Within HSE06+SOC, CB electrons in LaGaOS2 [Pbcm, #57] is found to have a Seebeck coefficient at 300 K (doping 1e+18 per cm³) of -433 μV/K, a Seebeck coefficient at 300 K (doping 1e+19 per cm³) of -240 μV/K, a Seebeck coefficient at 300 K (doping 1e+20 per cm³) of -80 μV/K and a Seebeck coefficient at 300 K (doping 1e+21 per cm³) of -20 μV/K.
scheelite-type lanthanum orthoarsenate was studied in r2SCAN, where its rms displacement along one axis at 298 K (La) equals 0.072 Å, its rms displacement along one axis at 298 K (As) equals 0.065 Å and its rms displacement along one axis at 298 K (O) equals 0.090 Å.